Simulation summary

A neutral In-on-Ir antisite in Y5Ir2In4 (Pbam) (44-atom cell) was studied in DFT-r2SCAN, where its mean outward relaxation of the nearest neighbours around the defect equals 0.146 Å and its maximum host-atom displacement Δr_max equals 0.193 Å.